First-principles data

When monoclinic SnMn₂Na₂S₆ [C2/m, monoclinic] is calculated with DFT (r2SCAN), the field gradient Vzz (Na) is -0.69 ×10²¹ V/m², the field gradient's asymmetry (Na) is 0.88, the quadrupole coupling size (Na) is 1.75 MHz, the highest NQR line (Na) is 0.980 MHz, the field gradient Vzz (Mn) is 0.91 ×10²¹ V/m² and the field gradient's asymmetry (Mn) is 0.17.
When hexagonal Zn₄Zr₅ [P6₃/mcm, hexagonal] is calculated with DFT (r2SCAN), the nearest neighbours (Zr–Zn) is 2.79 Å and the nearest neighbours (Zr–Zr) is 2.88 Å.
We ran r2SCAN+U on La2CuIrO6 [C2/m] and found that its nearest neighbours (Cu–O) is 1.98 Å, its nearest neighbours (Ir–O) is 1.98 Å and its nearest neighbours (La–O) is 2.33 Å.
When orthorhombic SnY₂La [Cmcm, orthorhombic] is calculated with DFT (r2SCAN), the bulk modulus is 49 GPa.
When trigonal IrScBaO₆ [P312, trigonal] is calculated with DFT (r2SCAN), the mean electron mass is 16.00 electron masses.
When monoclinic C₁₂H₆HgI₂N₂O₂ [Cc, monoclinic] is calculated with r2SCAN+rVV10, the energy of formation is -0.1 eV per atom.
When rhombohedral VCs₂I₆ [R-3m, rhombohedral] is calculated with r2SCAN+U+rVV10, the sizes of spin moments (with spin-orbit coupling, V) is 1.97 μB.
When monoclinic Pt₆Ca₂P [C2/m, monoclinic] is calculated with DFT (r2SCAN), the elastic constant (C44) is 29.5 GPa, the elastic constant (C55) is 45.0 GPa, the elastic constant (C66) is 76.6 GPa, the elastic constant (C15) is 8.8 GPa, the elastic constant (C25) is 0.4 GPa and the elastic constant (C35) is 10.1 GPa.
When rhombohedral Sn₃AsO₄F₃ [R3, rhombohedral] is calculated with DFT (r2SCAN), the nearest neighbours (As–O) is 1.69 Å and the nearest neighbours (Sn–F) is 2.08 Å.
When orthorhombic triiron aluminide [Immm, orthorhombic] is calculated with DFT (r2SCAN), the plasma frequency is 5.83 eV, the rms Fermi velocity is 6.13 ×10⁵ m/s, the resistivity times mean free path is 10.4 ×10⁻¹⁶ Ω m², the lowest plasma frequency is 5.58 eV, the highest plasma frequency is 6.10 eV and the resistivity times mean free path along best axis is 9.27 ×10⁻¹⁶ Ω m².
When AgPbBrCl2 [P21/m] is calculated with r2SCAN+rVV10, the calculated least direct gap with spin-orbit coupling is 2.32 eV.
When monoclinic ZrAgRbTe₂S [P2₁/m, monoclinic] is calculated with r2SCAN+rVV10, the electrons per atom (filled shells, Rb 4p) is 6.0, the band centre from the valence band top (filled shells, Rb 4p) is -11.93 eV, the electrons per atom (filled shells, Ag 4d) is 9.8, the band centre from the valence band top (filled shells, Ag 4d) is -4.79 eV, the electrons per atom (filled shells, Zr 4d) is 2.7 and the electrons per atom (filled shells, Te 5s) is 1.8.
When Zr2ZnGa3 [R-3m] is calculated with DFT (r2SCAN), the volume is 17 Å³ per atom.
When tetragonal InZr₂Hf [P4/mmm, tetragonal] is calculated with DFT (r2SCAN), the electrons per atom (filled shells, Hf 5d) is 3.0, the band centre from the Fermi level (filled shells, Hf 5d) is -1.46 eV, the electrons per atom (filled shells, Zr 4d) is 3.1, the band centre from the Fermi level (filled shells, Zr 4d) is -1.46 eV, the electrons per atom (filled shells, In 5s) is 1.1 and the band centre from the Fermi level (filled shells, In 5s) is -6.37 eV.
We ran DFT (r2SCAN) on Mo2Fe5SiB2 [P4/mbm] and found that its electrons per atom (filled shells, B 2p) is 2.7 and its band centre from the Fermi level (filled shells, B 2p) is -4.59 eV.
When monoclinic rubidium bisulfate [Pc, monoclinic] is calculated with DFT (r2SCAN), the electron mass (along b) is 0.50 m_e and the electron mass (across that direction) is 0.54 m_e.